DFT results

molecular O2 at an interstitial site in a-InGaZnO4 with a reduced density of 5.53 g/cm³, site next to a void, relaxing at q = 0 to triplet O2 with no O–metal bonds by HSE06 (relaxed in HSE06) (remark: a learned potential made the glass; not checked against measurements, and a related check on crystals missed; one site in one model) -> (0/-2) transition level below the conduction band 0.13 eV, (0/-1) acceptor level below the conduction band -0.10 eV, (-1/-2) double acceptor level below the conduction band 0.37 eV